At the r2SCAN+rVV10 level, MoCl5 adsorbed on a full inhibitor layer of phenol (bound by phenol + OH* → C6H5O* + H2O; 3.6 per nm²), less one molecule per cell, on amorphous Al2O3 with 7.2 OH per nm² (1.11 nm² cell) (remark: one patch of a glass that a learned potential made; the slab has a lower form) shows a nearest-neighbour distance from the molecule's Cl to surface H of 2.31 Å, a nearest-neighbour distance from the molecule's Cl to surface Al of 2.39 Å, a vertical distance of the precursor's Mo above the undisturbed layer's highest heavy atom of -1.2 Å and a Bader charge of the adsorbate of -0.74 e. According to r2SCAN+rVV10, HfCl4 adsorbed on a full inhibitor layer of pivalic acid (bound by tBuCOOH + OH* → C5H9O2* + H2O; 2.8 per nm²), less one molecule per cell, on a-SiO2 slab with 4.1 surface OH per nm² (surface cell area 1.45 nm²) (remark: one patch of a glass that a learned potential made; the slab has a lower form) has a nearest-neighbour distance from the molecule's Cl to surface H of 2.31 Å, a minimum Hf(molecule)–O(inhibitor) distance of 2.15 Å, a vertical distance of the precursor's Hf above the undisturbed layer's highest heavy atom of -1.6 Å and a Bader charge of the adsorbate of -0.05 e. According to r2SCAN+rVV10, HfCl4 adsorbed on a full inhibitor layer of acetic acid (bound by AcOH + NH2* → C2H3O2* + NH3; 4.3 per nm²) on NH2/NH-terminated amorphous Si3N4 (4.3 NH2/nm², 4.3 NH/nm²) (surface cell area 1.16 nm²) (remark: one patch of a glass that a learned potential made; the slab has a lower form) has a nearest-neighbour distance from the molecule's Cl to surface H of 2.47 Å, a minimum Hf(molecule)–O(inhibitor) distance of 2.20 Å, a vertical distance of the precursor's Hf above the undisturbed layer's highest heavy atom of 0.5 Å and a Bader charge of the adsorbate of -0.09 e.